Calculations on Nb substituting for Mo (site 2 of 2) in TiMoC (R3m) (1 in 8) with HISS yield a N(E) within ~0.4 eV of E_F of 0.490 states/eV per atom.

Calculations on LaRu2Ga2B (P4/mmm) with r2SCAN yield a N(E) within ~0.4 eV of E_F of 0.317 states/eV per atom.

Calculations on a neutral missing Al atom in tetragonal Sc2CuAl (P4/mmm) (32-atom supercell) with HSE06 yield a N(E) within ~0.4 eV of E_F of 0.539 states/eV per atom.

Calculations on a neutral missing Sn atom in tetragonal Y2InSn2 (P4/mbm) (30-atom supercell) with HSE06 yield a N(E) within ~0.4 eV of E_F of 0.413 states/eV per atom.

Calculations on rhombohedral Ru8PbB9 (R3m) (near configuration) with PBEsol yield a N(E) within ~0.4 eV of E_F of 0.318 states/eV per atom.

Calculations on IrPt4Ni7 (P-3m1) with LDA yield a N(E) within ~0.4 eV of E_F of 1.522 states/eV per atom, a spin polarisation of the electronic states near the Fermi level of -36.57 % and a maximum site-projected spin moment of 0.701 μB.

With r²SCAN+D3(BJ)+SOC, we obtain for a neutral missing S atom in trigonal HfZrCS (P-3m1) (32-atom supercell) a N(E) within ~0.4 eV of E_F of 0.250 states/eV per atom.

Calculations on Bi substituting for Ta in TaPt2Se6 (P-3m1) (1 in 4) with r²SCAN+D3(BJ) yield a N(E) within ~0.4 eV of E_F of 0.190 states/eV per atom.

Calculations on Au5CuNi3 (Fmm2) with r2SCAN yield a N(E) within ~0.4 eV of E_F of 1.006 states/eV per atom.

Calculations on a neutral missing Au atom (site 1 of 2) in tetragonal Pd12Au3Bi (P4/mmm) (32-atom supercell) with r2SCAN yield a N(E) within ~0.4 eV of E_F of 1.003 states/eV per atom.

Calculations on S substituting for Te in Hf3Te2 (I4/mmm) (25% S) with LDA yield a N(E) within ~0.4 eV of E_F of 0.540 states/eV per atom.

Calculations on AlB2-type NbB2 (P6/mmm) with LAK yield a N(E) within ~0.4 eV of E_F of 0.307 states/eV per atom.